Compound & Symmetry & Case & Method & Remark & Result \\
\hline
epsilon-TeI4 & - & - & PET-MAD-S 1.6+D3(BJ) (machine-learned potential) & - & volume 41.9 Å³ per atom \\
Ta3PdAu2Zn6 & Cmmm & - & r2SCAN+rVV10 & - & density of states within about 0.4 eV of the Fermi level 0.364 states/eV per atom \\
V-Cr-Fe-Pt compound VCrFe4Pt18 & I4/mmm, No. 139 & -0.8% biaxial strain parallel to (001) & PBEsol & not the ground state & volume 14.3 Å³ per atom \\
Nb-Mo-Ru compound Nb2MoRu & P4/mmm, No. 123 & - & LDA & - & density of states within about 0.2 eV of the Fermi level 0.497 states/eV per atom \\
Ti-Ru-Al compound TiRuAl2 & F-43m, No. 216 & - & GLLB-SC & - & calculated band gap 1.00 eV \\
CaAl2Sb2 (calcium aluminum antimonide) & R-3m, No. 166 & - & PET-OMAD-S (machine-learned potential) & without LO-TO splitting & top optical phonon 394 cm⁻¹ \\
PbH3Br & Cmc2_1, No. 36 & - & rev-vdW-DF2 & - & mean electron mass 0.37 electron masses \\
Mn-Co-Pt-Ni compound Mn3CoPtNi7 & Pmm2, No. 25 & - & optB86b-vdW & - & net moment 1.27 μB per atom \\
Pb4Sn3S6Se & Cm, No. 8 & P = 2 GPa & PBEsol & - & volume 24.4 Å³ per atom \\
Ga2AlSb2As & C2221 & - & HSE06@PBE & - & calculated band gap 1.01 eV \\
Zr-Rh-Ga compound Zr3Rh2Ga4 & P-6, No. 174 & P = 16 GPa & HSE06 & - & calculated band gap 0.00 eV \\
SrAg2SnS3Se & P1 & - & r2SCAN & - & volume 24.8 Å³ per atom \\